First-principles data

RbBi2(311) slab in Fd-3m
functional: r2SCAN+rVV10
work function: 3.18 eV

BaMg5Al2(130) slab in Immm
functional: DFT-r2SCAN
work function: 3.43 eV

Sc5Ga3(13-2) slab in C2/m
functional: DFT-r2SCAN
work function: 3.52 eV

cubic perovskite BaNbO3(211) slab in Pm-3m
functional: DFT-r2SCAN
work function: 2.55 eV

NbCrGe in P-62m, (10-11) surface
functional: r2SCAN+rVV10
work function: 3.90 eV

Sc2IrO6 in P42/mnm, (110) surface
functional: DFT-r2SCAN
work function: 6.49 eV

Zr3Rh in I-42m, (001) surface
functional: DFT-r2SCAN
work function: 3.22 eV

Y4ZrRh5(215) slab in P4/mmm
functional: DFT-r2SCAN
work function: 3.13 eV

Sc4BS3(01-15) slab in R-3m
functional: DFT-r2SCAN
work function: 2.89 eV

Sb8Te3(01-18) slab in R-3m
functional: r2SCAN+rVV10
work function: 4.27 eV

Ba2Ag2Sn(010) slab in C2/c
functional: r2SCAN+rVV10
work function: 2.74 eV

Ti5GaSb3 in P63/mcm, (10-10) surface
functional: DFT-r2SCAN
work function: 4.35 eV

Sr2Cd6In(11-21) slab in P-3m1
functional: DFT-r2SCAN
work function: 3.28 eV

MnP-type WP(101) slab
functional: DFT-PBEsol
work function: 4.79 eV

La4Bi3Se in P2/c, (121) surface
functional: r2SCAN+rVV10
work function: 3.28 eV

Au2TeS2(10-1) slab in C2/m
functional: r2SCAN+rVV10
work function: 4.99 eV

Fe3AlSi2(103) slab in P4/mmm, non-spin-polarized
functional: DFT-r2SCAN
work function: 4.84 eV

PtAu(102) slab in P4/mmm
functional: DFT-r2SCAN
work function: 5.47 eV

CaRhBi(210) slab in Pnma
functional: r2SCAN+rVV10
work function: 3.67 eV

CeV2O5(111) slab in Pbam
functional: DFT-r2SCAN
work function: 2.96 eV

Zr3N2 in R-3c, (01-12) surface
functional: DFT-r2SCAN
work function: 2.94 eV

InBi2Te(110) slab in P4/mmm
functional: r2SCAN+rVV10
work function: 4.28 eV

Pd5B(110) slab in P21/c
functional: DFT-r2SCAN
work function: 4.73 eV

Zr2RuGa3(11-20) slab in P63/mmc
functional: DFT-r2SCAN
work function: 4.07 eV